Compound & Space group & Case & Theory & Surface energy [J/m2] \\
\hline
ZrMo7 & P4/mmm & (211) surface & PBEsol & 3.23 \\